First-principles data

compound	case	theory	remark	mean polar displacement of Nb along a [Å]	mean polar displacement of Nb along b [Å]	mean polar displacement of Nb along c [Å]
perovskite KNbO3	(111) film at -2% biaxial strain, space group R3m, pseudocubic axes a ≤ b ≤ c	DFT-LDA	not checked against measurements	0.068	0.072	0.072